DFT results

[r2SCAN-D4//PBE0-D3(BJ)] gas-phase reaction CH3C(O)NCH2 → CH2CO + CH2NH (remark: not checked against measurements): reaction enthalpy at 298 K = 119.5 kJ/mol
[ωB97M(2)//PBE0-D3(BJ)] gas-phase reaction SiH3(NSi2H6) → SiH(NSi2H6) + H2, NSi2H6: disilylamido: reaction enthalpy at 298 K = 174.4 kJ/mol
[ωB97M-V//ωB97X-D3(BJ)] gas-phase reaction HN(CH3)2 + Si(O)(OSiH3)3 → CH3NHCH2 + Si(OH)(OSiH3)3, second reactant: a molecular model of a non-bridging oxygen, which is an Si-O radical; surface modeled: silica (remark: not checked against measurements): reaction enthalpy at 298 K = -125.1 kJ/mol, Gibbs energy of reaction at 100 °C and 1 bar = -126.3 kJ/mol, Gibbs energy of reaction at 200 °C and 1 bar = -127.3 kJ/mol, Gibbs energy of reaction at 300 °C and 1 bar = -128.6 kJ/mol, Gibbs energy of reaction at 400 °C and 1 bar = -130.1 kJ/mol
[rev-vdW-DF2//PBE0-D3(BJ)] gas-phase reaction cyclo[C(CHCH2)CHCHCHCHCH] → cyclo[C(CCH2)CHCHCHCHCH] + H: reaction enthalpy at 298 K = 413.3 kJ/mol